crystal; space group; case; method; volume [Å³/atom]
tetragonal Mn2CuGe; P4/mmm; moments aligned in the same direction; DFT-PBEsol; 12.2